Computed values

With PBE+D3(BJ), we obtain for GaTlCs2F6 (space group Fm-3m, no. 225) an arithmetic mean of the Voigt and Reuss shear moduli of 13.57 GPa, a Hill-averaged Young's modulus of 36.26 GPa, a C11 of 67.71 GPa, a C12 of 21.42 GPa and a C44 of 9.35 GPa.

With BLYP, we obtain for Cu2ScGaO4 (space group P-3m1) an arithmetic mean of the Voigt and Reuss shear moduli of 49.17 GPa, a Hill-averaged Young's modulus of 130.6 GPa, a C11 of 180.0 GPa, a C12 of 64.89 GPa and a C13 of 85.48 GPa.

With SevenNet-l3i5 (machine-learned potential), we obtain for V3Mn3Sn2 (space group Amm2) an arithmetic mean of the Voigt and Reuss shear moduli of 42.56 GPa, a Hill-averaged Young's modulus of 116.2 GPa, a Hill-averaged Poisson ratio of 0.365, a speed of sound (longitudinal, polycrystalline) of 5.035 km/s, a polycrystalline transverse sound velocity of 2.319 km/s and a Debye characteristic temperature from elastic data of 318.6 K.

Calculations on fcc ruthenium (under an applied pressure of 4 GPa) with GFN1-xTB (tight binding) yield an arithmetic mean of the Voigt and Reuss shear moduli of 162.9 GPa, a Hill-averaged Young's modulus of 397.8 GPa and an enthalpy referenced to the hcp (A3) phase of 28.78 meV/atom. In the lab, Ru (P63/mmc) at ambient pressure shows a shear modulus of 172.7 GPa and a Young's modulus of 414 GPa (static).

With PET-OMat-S (machine-learned potential), we obtain for Fe9Co5Ni2 (space group P4/mmm) an arithmetic mean of the Voigt and Reuss shear moduli of 61.16 GPa, a Hill-averaged Young's modulus of 163.7 GPa, a C11 of 202.1 GPa, a C12 of 146.1 GPa, a C13 of 157.0 GPa and a C33 of 197.8 GPa.

Calculations on SnSi11 (space group C2, no. 5) with PET-OMat-S (machine-learned potential) yield an arithmetic mean of the Voigt and Reuss shear moduli of 55.02 GPa, a Hill-averaged Young's modulus of 134.5 GPa, a Hill-averaged Poisson ratio of 0.222, an empirical Vickers hardness estimate of 8.307 GPa, a speed of sound (longitudinal, polycrystalline) of 7.470 km/s and a polycrystalline transverse sound velocity of 4.465 km/s.

Calculations on Pb4SSeTe2 (space group Fmmm, no. 69) with GFN1-xTB (tight binding) yield an arithmetic mean of the Voigt and Reuss shear moduli of 48.65 GPa, a Hill-averaged Young's modulus of 125.4 GPa, a highest Gamma-point phonon wavenumber of the calculated cell of 250.4 cm^-1 and a relative energy vs. Pmm2 ordering of -10.23 meV/atom.

Calculations on Tl2SnF6 (space group P-3m1) with PBE yield an arithmetic mean of the Voigt and Reuss shear moduli of 6.42 GPa, a Hill-averaged Young's modulus of 17.71 GPa, a C11 of 38.69 GPa, a C12 of 22.90 GPa and a C13 of 16.70 GPa.

Calculations on ordered PdGe0.25Si0.75 (space group Pm, no. 6) with PET-OMat-S (machine-learned potential) yield an arithmetic mean of the Voigt and Reuss shear moduli of 48.38 GPa, a Hill-averaged Young's modulus of 129.8 GPa, a Hill-averaged Poisson ratio of 0.342, a speed of sound (longitudinal, polycrystalline) of 5.072 km/s, a polycrystalline transverse sound velocity of 2.487 km/s and a Debye characteristic temperature from elastic data of 333.8 K.

With SevenNet-0 (machine-learned potential), we obtain for NiAlCo (space group P3m1) an arithmetic mean of the Voigt and Reuss shear moduli of 57.73 GPa, a Hill-averaged Young's modulus of 154.8 GPa, a C11 of 265.8 GPa, a C12 of 136.7 GPa, a C13 of 97.68 GPa and a C33 of 262.2 GPa.

Calculations on Mg2GeSiO6 (space group R3, no. 146) with rigid-ion Morse (force field) yield an arithmetic mean of the Voigt and Reuss shear moduli of 88.35 GPa, a Hill-averaged Young's modulus of 230.1 GPa, a C11 of 382.3 GPa, a C12 of 158.6 GPa, a C13 of 88.73 GPa and a C33 of 327.3 GPa.

Calculations on Ru3NbTi2 (space group P4/mmm, no. 123) with PET-OMAD-S (machine-learned potential) yield an arithmetic mean of the Voigt and Reuss shear moduli of 86.65 GPa, a Hill-averaged Young's modulus of 229.4 GPa, a C11 of 343.1 GPa, a C12 of 124.0 GPa, a C13 of 171.4 GPa and a C33 of 339.1 GPa.

With PBEsol, we obtain for GaYN2 (space group P4/mmm, no. 123) an arithmetic mean of the Voigt and Reuss shear moduli of 106.0 GPa, a Hill-averaged Young's modulus of 262.9 GPa, a C11 of 327.6 GPa, a C12 of 70.62 GPa, a C13 of 104.9 GPa and a C33 of 300.4 GPa.

Calculations on GaBiO3 (space group R3c, no. 161) with MACE-MPA-0 (machine-learned potential) yield an arithmetic mean of the Voigt and Reuss shear moduli of 40.21 GPa, a Hill-averaged Young's modulus of 106.8 GPa, a C11 of 215.8 GPa, a C12 of 110.6 GPa, a C13 of 36.96 GPa and a C33 of 163.0 GPa.

With MACE-MPA-0 (machine-learned potential), we obtain for MgAs2O6 (space group Cmmm) an arithmetic mean of the Voigt and Reuss shear moduli of 93.32 GPa, a Hill-averaged Young's modulus of 230.8 GPa, a relative energy vs. P42/mnm ordering of 34.32 meV/atom, a Hill-averaged Poisson ratio of 0.237, a speed of sound (longitudinal, polycrystalline) of 7.428 km/s and a polycrystalline transverse sound velocity of 4.362 km/s.

With MACE-MPA-0 (machine-learned potential), we obtain for NaCl-type iron mononitride (remark: not the ground state) an arithmetic mean of the Voigt and Reuss shear moduli of 52.81 GPa, a Hill-averaged Young's modulus of 131.6 GPa, a C11 of 150.4 GPa, a C12 of 54.36 GPa, a C44 of 56.28 GPa and a Hill-averaged Poisson ratio of 0.246.